Simulation summary

SrMgPt2Zn (I-4m2, #119), Ca(Sr), site fraction 1/5 / r2SCAN+SOC (remark: doubtful: it includes the strain energy of another functional's geometry) / substitution energy: 0.01 eV
AuAg3In8 (Pm-3m, #221), (111) slab, 11.4-Å-thick slab / r²SCAN (remark: doubtful) / surface energy: 0.57 J/m²
Ag3Sn (P63/mmc) / r²SCAN / density of states within about 0.4 eV of the Fermi level: 0.253 states/eV per atom
Ti2InN (R3m), (11-20) surface, 9.1 Å film / GGA-PBEsol / density of states within about 0.2 eV of the Fermi level: 0.612 states/eV per atom
Mg3Zr4 (I4/mmm, #139) / PET-MAD-S 1.6 (machine-learned potential) / elastic constant C11: 88.25 GPa / elastic constant C12: 10.42 GPa / elastic constant C13: 44.01 GPa / elastic constant C33: 76.88 GPa / elastic constant C44: 41.32 GPa
Co3RuNi4Si4 (Pm, #6) / r²SCAN / volume: 11.1 Å³ per atom
TiVMoCo (F-43m, #216), (110) slab, 6.3-Å-thick slab / GGA-PBEsol / density of states within about 0.2 eV of the Fermi level: 1.130 states/eV per atom
In3Al2N3As2 (Cm, #8), V(In)[0] (site 1 of 3), 30-atom cell, chemical potentials of the pure elements / OFR2 (remark: doubtful: it includes the strain energy of another functional's geometry) / formation energy: 2.01 eV
ordered Cd0.4Zn0.6S0.2Se0.8 (C2, #5), (100) slab, 4.6-Å-thick slab / PET-OMAD-S (machine-learned potential) / surface energy: 0.61 J/m²
Ti2In2N (R-3m, #166), N(i)[0], 35-atom cell, chemical potentials of the pure elements / BEEF-vdW (remark: doubtful: it includes the strain energy of another functional's geometry) / formation energy: 0.56 eV
Cd8Hg2Te3SSe6 (Pm) / PET-OMAD-S+D3(BJ) (machine-learned potential) / bulk modulus: 52 GPa
MoB (C2/c, #15), Au(Mo), site fraction 1/14 / r²SCAN / density of states within about 0.4 eV of the Fermi level: 0.408 states/eV per atom
TiMnAl2 (P4/mmm, #123) / r²SCAN / lattice constant a: 2.780 Å / lattice constant c: 7.829 Å / density: 4.304 g/cm³ / mean distance to the nearest neighbour: 2.704 Å / shortest distance between two atoms: 2.679 Å
AgGaSe2O8 (C2/m), neutral O vacancy (site 1 of 3), 48-atom cell, from the pure elements / HSE (remark: doubtful: it includes the strain energy of another functional's geometry) / formation energy: 0.89 eV
Mg3TiCo2Rh2 (P-4m2) / SCAN (remark: doubtful: it includes the strain energy of another functional's geometry) / energy of mixing from Mg3TiRh4 and Mg3TiCo4 in the P4/mmm structure: -1.633 meV/atom
Sr4SnP (P4/mmm), (101) surface, 8.7 Å film / SevenNet-0 (machine-learned potential) / surface energy: 0.26 J/m²
CaBiO2I (I4mm, #107), (100) slab, 9.9-Å-thick slab / MACE-MPA-0 (machine-learned potential) / surface energy: 0.64 J/m²
Au5Cu4Ga2 (C2/m, #12), (100) slab, 12.8-Å-thick slab / GGA-PBEsol / mean distance to the nearest neighbour: 2.583 Å / distance between the film's outermost nuclei: 12.27 Å / shortest distance between two atoms: 2.476 Å
ordered Mg1.5Zn1.5La (R3m, #160), La(Mg)[0] (next to 4 La, 4 Mg and 6 Zn), 32-atom cell, chemical potentials of the pure elements / GGA-PBEsol / formation energy: 0.99 eV
NaFeP (P4/nmm, #129) / r2SCAN-L (remark: doubtful: it includes the strain energy of another functional's geometry) / formation energy: -0.48 eV per atom
MgScIr2Ga2, (11-20)-cut slab, t ≈ 9 Å, outermost Ga atoms replaced with Al / GGA-PBEsol / mean distance to the nearest neighbour: 2.554 Å / height between the outermost atoms: 7.090 Å / distance from a replaced site to the nearest atom of the rest of the film: 2.464 Å
RbKAuBi (Ama2), Sn substituting for Bi, 1 in 8 / DD-RSH-CAM (remark: doubtful) / theoretical widest gap near the Fermi level: 0.732 eV
CsSnF3 (Pnma, #62), (010) slab, 6.8-Å-thick slab / HISS+SOC / ionization potential: 5.40 eV
ZrNi2Si2 (I4/mmm, #139) / r2SCAN+rVV10 / density of states within about 0.4 eV of the Fermi level: 0.576 states/eV per atom
Ca3Cu7Mg2 (R-3m, #166) / r²SCAN / volume: 17.6 Å³ per atom
Zr3GaSe (Cmcm, #63) / r²SCAN / volume: 21.2 Å³ per atom
AuSbTe (C2/c, #15), (110) slab, 4.2-Å-thick slab / vdW-DF2 / ionization potential: 4.84 eV
FeAl3Si2 (Pbcn) / r²SCAN / lattice constant a: 6.026 Å / lattice constant b: 6.027 Å / lattice constant c: 9.395 Å
Pb2HgSnTeSe3 (Pm, #6) / r2SCAN-L / density of states within about 0.4 eV of the Fermi level: 0.152 states/eV per atom
Ti7C3N4 (R-3m), B substituting for N (site 2 of 2), 25% B / DFT-LDA / density of states within about 0.4 eV of the Fermi level: 0.347 states/eV per atom
Hf3Ta2NbN6 (P3m1, #156), V(Hf)[0] (site 2 of 3), 48-atom cell, chemical potentials of the pure elements / PET-MAD-S 1.6 (machine-learned potential) / formation energy: 2.56 eV
Mg2Pb2SnS5 (R3m, #160), (11-20) slab, 5.9-Å-thick slab / r²SCAN / ionization potential: 4.67 eV